Within r2SCAN, the Heᵢ defect in alpha-zirconium monosilicide (Pnma) is found to have a He–host binding energy for a single guest atom of -3.52 eV, a lattice volume expansion due to a single helium interstitial of 6.1 Å^3 and a net spin moment change of the simulation cell after inserting one helium atom of 0.00 μB.

The Heᵢ defect in clinopyroxene calcium magnesium disilicate was studied in r2SCAN, where its He–host binding energy for a single guest atom equals -1.24 eV, its lattice volume expansion due to a single helium interstitial equals 7.8 Å^3 and its net spin moment change of the simulation cell after inserting one helium atom equals 0.00 μB.

Within r2SCAN, the Heᵢ defect in half-Heusler ZrNiSi is found to have a He–host binding energy for a single guest atom of -1.72 eV, a lattice volume expansion due to a single helium interstitial of 3.6 Å^3 and a net spin moment change of the simulation cell after inserting one helium atom of 0.00 μB.

Within r2SCAN, interstitial He in Ti4Al2CN (P-3m1) is found to have a He–host binding energy for a single guest atom of -3.09 eV, a lattice volume expansion due to a single helium interstitial of 4.5 Å^3 and a net spin moment change of the simulation cell after inserting one helium atom of 0.00 μB.

Within r2SCAN, interstitial He in L12 YAl3 (Pm-3m) is found to have a He–host binding energy for a single guest atom of -2.24 eV, a lattice volume expansion due to a single helium interstitial of 13.4 Å^3 and a net spin moment change of the simulation cell after inserting one helium atom of 0.00 μB.

The Heᵢ defect in Al4 Cu2 Ni1 (R3̄m) was studied in r2SCAN, where its He–host binding energy for a single guest atom equals -1.61 eV, its lattice volume expansion due to a single helium interstitial equals 4.6 Å^3 and its net spin moment change of the simulation cell after inserting one helium atom equals 0.00 μB.

The Heᵢ defect in Ge3 Nb2 Zr3 (P6₃/mcm) was studied in r2SCAN, where its He–host binding energy for a single guest atom equals -2.12 eV, its lattice volume expansion due to a single helium interstitial equals 4.5 Å^3 and its net spin moment change of the simulation cell after inserting one helium atom equals 0.00 μB.

The Heᵢ defect in C5 Ti8 (R3̄m) was studied in r2SCAN, where its He–host binding energy for a single guest atom equals -2.53 eV, its lattice volume expansion due to a single helium interstitial equals 4.7 Å^3 and its net spin moment change of the simulation cell after inserting one helium atom equals 0.00 μB.

Within r2SCAN, the Heᵢ defect in Ga1 Si7 Ti4 (I4̄m2) is found to have a He–host binding energy for a single guest atom of -3.95 eV, a lattice volume expansion due to a single helium interstitial of 9.8 Å^3 and a net spin moment change of the simulation cell after inserting one helium atom of 0.00 μB.

The Heᵢ defect in Al1 N1 Zr2 (P6₃/mmc) was studied in r2SCAN, where its He–host binding energy for a single guest atom equals -1.67 eV, its lattice volume expansion due to a single helium interstitial equals 4.5 Å^3 and its net spin moment change of the simulation cell after inserting one helium atom equals 0.00 μB.

Within r2SCAN, interstitial He in Nb4VSn2Ge (I4/mcm) is found to have a He–host binding energy for a single guest atom of -3.38 eV, a lattice volume expansion due to a single helium interstitial of 6.6 Å^3 and a net spin moment change of the simulation cell after inserting one helium atom of 0.00 μB.

Within r2SCAN, interstitial He in YTaC2 (Fd-3m) is found to have a He–host binding energy for a single guest atom of -2.87 eV, a lattice volume expansion due to a single helium interstitial of 4.0 Å^3 and a net spin moment change of the simulation cell after inserting one helium atom of 0.00 μB.

Within r2SCAN, interstitial He in clinoenstatite (MgSiO3) (P21/c) is found to have a He–host binding energy for a single guest atom of -1.04 eV, a lattice volume expansion due to a single helium interstitial of 5.2 Å^3 and a net spin moment change of the simulation cell after inserting one helium atom of 0.00 μB.

The Heᵢ defect in Nb2 Si3 Y3 (P6₃/mcm) was studied in r2SCAN, where its He–host binding energy for a single guest atom equals -1.34 eV, its lattice volume expansion due to a single helium interstitial equals 5.3 Å^3 and its net spin moment change of the simulation cell after inserting one helium atom equals -0.54 μB.